Q: What does transition-state theory with Eckart tunneling on PW6B95-D3(BJ)//ωB97X-D3(BJ) give for the gas-phase reaction HfCpCl3 + Si(OH)(OSiH3)3 → HfCp(OH)Cl2 + SiCl(OSiH3)3 (second reactant: a molecular model of a lone silanol; surface modeled: silica) (remark: not checked against measurements; another of the model's groups binds in the highest saddle, which may lie too low)?
A: The log₁₀ of the rate coefficient in cm³ molecule⁻¹ s⁻¹ at 100 °C in the high-pressure limit is -22.1, the log₁₀ of the rate coefficient in cm³ molecule⁻¹ s⁻¹ at 200 °C in the high-pressure limit is -21.5, the log₁₀ of the rate coefficient in cm³ molecule⁻¹ s⁻¹ at 300 °C in the high-pressure limit is -21.0 and the log₁₀ of the rate coefficient in cm³ molecule⁻¹ s⁻¹ at 400 °C in the high-pressure limit is -20.6.